DFT results

reaction Co(CO)3(NO)(g) → Co(s) + CO2(g) + 2 CO(g) + 1/2 N2(g) by r2SCAN+rVV10//rev-vdW-DF2 (remark: this method missed its lab check, putting depositions too far uphill) -> electronic reaction energy -0.59 eV, reaction free energy with each gas at 1 bar (200 °C) -2.24 eV, reaction free energy with each gas at 1 bar (300 °C) -2.56 eV, reaction free energy with each gas at 1 bar (400 °C) -2.88 eV
clean tungsten (110) versus OH-terminated amorphous SiO2 (4.1 OH/nm²), initial uptake of HfI4 after the inhibitor (dimethylamino)trimethylsilane (100 Pa; a layer with a one-molecule gap in each cell wherever it stays), precursor at 10 Pa by transition-state theory on optB88-vdW//r2SCAN+rVV10 (no better than guessing on published processes) (remark: r2SCAN+rVV10 missed its lab check on sticking probabilities; first steps on ideal surfaces, not a film's selectivity; one patch of a glass that a learned potential made; the reference surface relaxed to a lower form; the slab has a lower form; this approach missed its lab check on selectivity; uptake on SiO2 may be too high; uptake on W(110) may be too high) -> log10 of the uptake rate on W(110) over that on SiO2 (150 °C) 2.3, log10 of the uptake rate on W(110) over that on SiO2 (250 °C) 2.8